Calculated properties

- HfZrSnS₆ in Cm, monoclinic: HSE06 (remark: doubtful: it includes the strain energy of another functional's geometry) energy of mixing from Zr2SnS6 and Hf2SnS6 in the C2/m structure 0.218 meV/atom